DFT results

PBE gives Co1 Ni1 O6 Ti2 in #146 (+6.75% shear deformation between [1-100] and [11-20]) a largest local magnetic moment (spin contribution) of 2.536 Bohr magnetons, an elastic strain energy of 10.19 meV/atom and a σ_shear of 4.678 GPa.
optB88-vdW gives Sb2Sr2MgFe2O8 in I4/mmm a largest local magnetic moment (spin contribution) of 2.398 Bohr magnetons.
r2SCAN predicts that Ca1 Fe3 La1 O7 in #35 has a largest local magnetic moment (spin contribution) of 3.920 Bohr magnetons.
PBE+U predicts that Au3 O12 Sr1 V4 in #2 has a largest local magnetic moment (spin contribution) of 1.840 Bohr magnetons.